{"formula": "HfPb₂O₆", "sg": "Pbcn, No. 60", "case": "(110) slab", "xc": "r²SCAN", "γ_surf [J/m²]": 1.22}
{"formula": "Mn3N", "sg": "Pmma", "xc": "r²SCAN", "bulk modulus B_0 [GPa]": 109}
{"formula": "Al₂ReW₂", "sg": "Cmmm, No. 65", "case": "(010) slab, slab: large", "xc": "RPBE", "RPBE-calculated hydrogen adsorption energy ΔE_H* [eV]": -0.25}
{"formula": "Zr", "sg": "I4/mcm, No. 140", "xc": "r²SCAN", "D_calc [g/cm^3]": 6.29, "energy relative to competing phases [meV/atom]": 326, "cohesive energy of the solid [eV per atom]": 5.36, "electronic DOS g(E_F) [per eV per atom]": 1.25, "measured": "Zr (P63/mmc): cohesive energy = 609 kJ/mol (atomisation enthalpy); Zr (hexagonal, P63/mmc): density = 6.51 g/cm³ (298 K)"}
{"formula": "Tl2Sc4O7", "sg": "C2/m", "xc": "r²SCAN+rVV10", "formation enthalpy [eV per atom]": -3.09}
{"formula": "IrAl₁₆Ga₈In₇O₄₈", "sg": "P1, No. 1", "xc": "r²SCAN", "D_calc [g/cm^3]": 5.09, "energy relative to competing phases [meV/atom]": 87, "cohesive energy of the solid [eV per atom]": 5.53}
{"formula": "Ca4PoSe3", "sg": "R-3m", "xc": "r²SCAN", "rigidity modulus [GPa]": 32, "tensile modulus [GPa]": 78}
{"formula": "InNa₅Te₃", "sg": "Pnma, No. 62", "xc": "r²SCAN+rVV10", "average volume per atom [Å3/atom]": 30.4}
{"formula": "K₃VO₅", "sg": "Cm, No. 8", "xc": "r²SCAN", "bulk modulus B_0 [GPa]": 36}
{"formula": "BaSrSn2S4", "sg": "Pc", "xc": "r²SCAN+rVV10", "bulk modulus B_0 [GPa]": 36}
{"formula": "WNb₇IrTi₇La₈O₄₈", "sg": "P1, No. 1", "xc": "r²SCANh", "calculated E_g (with SOC) [eV]": 1.77, "D_calc [g/cm^3]": 5.95, "energy relative to competing phases [meV/atom]": 12}
{"formula": "Y₂Rb₂S₃", "sg": "R3̄m, No. 166", "xc": "rev-vdW-DF2", "calculated bandgap [eV]": 0.00}
{"formula": "monoclinic HfO2", "sg": "P21/c", "xc": "G₀W₀@r²SCAN (with r²SCAN's spin-orbit coupling added)", "minimum vertical band gap from one-shot GW with spin-orbit coupling [eV]": 6.27, "smallest vertical gap minus band gap by single-shot GW including spin-orbit effects [eV]": 0.07}
{"formula": "MgFe5V6O24", "sg": "P-1", "case": "element: O", "xc": "r²SCAN+U", "O vacancy formation energy E_vac at the surface [eV]": -0.06}
{"formula": "MoNb₅C₆", "sg": "Cmcm, No. 63", "xc": "r²SCAN", "D_calc [g/cm^3]": 7.93, "energy relative to competing phases [meV/atom]": 38, "cohesive energy of the solid [eV per atom]": 7.48, "electronic DOS g(E_F) [per eV per atom]": 0.22}
{"formula": "Sc₂NaS₃", "sg": "P6₃/mmc, No. 194", "xc": "r²SCAN", "bulk modulus B_0 [GPa]": 67}
{"formula": "SbAsTe3", "sg": "P31c", "xc": "r²SCAN+rVV10", "average volume per atom [Å3/atom]": 31.7}
{"formula": "MoO₂", "sg": "I4₁/a, No. 88", "case": "(101) slab", "xc": "r²SCAN", "r2SCAN molecular adsorption energy of H₂ [eV]": -0.29}
{"formula": "Ti₂AcCsO₆", "sg": "Pm3̄m, No. 221", "xc": "r²SCAN+rVV10", "formation enthalpy [eV per atom]": -3.28}
{"formula": "TaSbO₅", "sg": "Cc, No. 9", "case": "(110) slab", "xc": "r²SCAN", "γ_surf [J/m²]": 1.33}
{"formula": "Pt₂Ba₃", "sg": "R3̄, No. 148", "xc": "r²SCAN+rVV10", "bulk modulus B_0 [GPa]": 36}
{"formula": "BeMg₁₆Ca₇F₄₈", "sg": "Cm, No. 8", "xc": "r²SCAN0", "D_calc [g/cm^3]": 2.87, "energy relative to competing phases [meV/atom]": 72}
{"formula": "Ba₅Nb₂O₁₁", "sg": "C2/c, No. 15", "xc": "r²SCAN", "magnetization M [μB/atom]": 0.00}
{"formula": "AlCu₃", "sg": "I4/mmm, No. 139", "xc": "r²SCAN", "bulk modulus B_0 [GPa]": 152}
{"formula": "PrCaLiBONTe₂", "sg": "C2, No. 5", "xc": "r²SCAN+rVV10", "D_calc [g/cm^3]": 4.66}
{"formula": "InTa₂Na", "sg": "P4/nmm, No. 129", "xc": "GGA-PBEsol", "magnetization M [μB/atom]": 0.00}
{"formula": "VFe3B4", "sg": "Pmm2", "xc": "r²SCAN", "D_calc [g/cm^3]": 6.51, "energy relative to competing phases [meV/atom]": 39, "cohesive energy of the solid [eV per atom]": 5.84, "electronic DOS g(E_F) [per eV per atom]": 0.42}
{"formula": "AlW", "sg": "P4/nmm, No. 129", "case": "(001) slab, slab: large", "xc": "r²SCAN", "adsorption energy of H₂O calculated with the r²SCAN functional [eV]": -0.59, "adsorption energy of NH₃ calculated with the r²SCAN functional [eV]": -0.86, "ΔE_ad(H₂O) − ΔE_ad(NH₃) from DFT with r²SCAN [eV]": 0.27}
{"formula": "Mo₂Ta₂Co₆O₁₇", "sg": "R32, No. 155", "xc": "r²SCAN+U+rVV10", "largest atom-resolved magnetic moment [μ_B]": 2.61, "saturation magnetization [T]": 0.00, "FM stabilisation energy against the most favourable competing order [meV per magnetic atom]": -5}
{"formula": "Sc3CO2", "sg": "C2/c", "xc": "GGA-PBEsol", "average volume per atom [Å3/atom]": 11.3}
{"formula": "InPb₅Cs₆Br₁₈", "sg": "P1̄, No. 2", "case": "(014) slab", "xc": "r²SCAN+rVV10", "γ_surf [J/m²]": 0.25}
{"formula": "ordered Sc₃In₀.₅Ga₀.₅", "sg": "P6̄m2, No. 187", "case": "(213̄0) slab", "xc": "r²SCAN", "γ_surf [J/m²]": 1.40}